Computed values

WO₂ (R3m) by r2SCAN+D3(BJ) => bulk modulus B_0 118 GPa
HgCd₂ZnS₄ (I-42m) by PET-OMat-S (machine-learned potential) => bulk modulus B_0 56 GPa
Al₃Cu₄Ta (P4/mmm) by PET-OMat-S (machine-learned potential) => bulk modulus B_0 137 GPa
SnCuAg₂S₄ (I-42m) by PET-OMat-S (machine-learned potential) => bulk modulus B_0 59 GPa